conversion of surface-bound Al(CH3)2 and RuCl2(CO)3 into surface-bound Al(CH3)2Cl and RuCl(CO)3 on Ru(0001)
functional: harmonic transition-state theory on optB88-vdW//rev-vdW-DF2
remark: the same calculation in rev-vdW-DF2 missed its lab check on barriers; a ligand is bound by another atom than usual; only an estimate, as no saddle converged
log10 of the backward rate constant in s⁻¹ (300 °C, per site at unit coverages): 8.6

decomposition of surface-bound HCOOH to surface-bound CHOH and O on Mo(321) with 6.3 coadsorbed Br atoms per nm², 1.11 nm² cell
functional: harmonic transition-state theory on RPBE//rev-vdW-DF2
log10 of the backward rate constant in s⁻¹ (300 °C, per site at unit coverages): -0.7

reaction Ir(cyclo[CCH2CH2CHCHCH2CH2CH])(MeCp)* → Ir(MeCp)* + cyclo[CCH2CH2CHCHCH2CH2CH]* on Ir(111) precovered with 3.7 N per nm², 1.61 nm² cell
functional: harmonic transition-state theory on rev-vdW-DF2
remark: this method missed its lab check on clean surfaces' barriers; DFT didn't follow the whole path
log10 of the backward rate constant in s⁻¹ (300 °C, per site at unit coverages): -6.4

reaction NH* + O* → OH* + N* on Si-terminated CoSi2(111) precovered with 9.9 N per nm², 1.12 nm² cell
functional: harmonic transition-state theory on optB88-vdW//rev-vdW-DF2
remark: the same calculation in rev-vdW-DF2 missed its lab check on clean surfaces' barriers; the surface itself rearranges; the layer rearranges into a higher form than its reference, and a lower one may exist; the program warned about an electronic state; may include a further rebuilding of the surface
log10 of the backward rate constant in s⁻¹ (300 °C, per site at unit coverages): 8.2

SiH2I2* scission to SiH2I* + I* on Si-terminated TaSi2 (10-12) precovered by 6.5 I nm⁻², 1.53 nm² cell
functional: harmonic transition-state theory on optB88-vdW//rev-vdW-DF2
remark: the same calculation in rev-vdW-DF2 missed its lab check on clean surfaces' barriers; the surface itself rearranges; the layer rearranges into a higher form than its reference, and a lower one may exist; the barrier may be far too high, as the path may not begin at the reactant's lowest pose; the search may have missed a lower arrangement of the layer
log10 of the backward rate constant in s⁻¹ (300 °C, per site at unit coverages): 5.9

reaction Ni(iPr-amd)2* → Ni(iPr-amd)* + iPr-amd* on Ni/Si-terminated NiSi(010) (axes b < a < c), iPr-amd: N,N'-diisopropylacetamidinate
functional: harmonic transition-state theory on optB88-vdW//rev-vdW-DF2
remark: the same calculation in rev-vdW-DF2 missed its lab check on barriers
log10 of the backward rate constant in s⁻¹ (300 °C, per site at unit coverages): -13.3
log10 of the reaction probability per collision from the gas (300 °C): 0.0

reaction Rh(acac)(cod)* → Rh(cyclo[CCH2CH2CHCHCH2CH2CH])(acac)* + H* on Rh(211), acac: acetylacetonate, cod: 1,5-cyclooctadiene
functional: harmonic transition-state theory on r2SCAN+rVV10//rev-vdW-DF2
remark: the same calculation in rev-vdW-DF2 missed its lab check on barriers; an adsorbate's ring lies on the surface, and has nearly left its metal; the slab's lower magnetic state isn't used
log10 of the backward rate constant in s⁻¹ (300 °C, per site at unit coverages): 5.8

decomposition of CH3CCCCH2* to CH3CC* + CH2C* on AlCl-covered Al/Rh-terminated RhAl(110) at 4.9 AlCl/nm², 1.01 nm² cell
functional: harmonic transition-state theory on r2SCAN+rVV10//rev-vdW-DF2
remark: the same calculation in rev-vdW-DF2 missed its lab check on clean surfaces' barriers
log10 of the backward rate constant in s⁻¹ (300 °C, per site at unit coverages): 2.1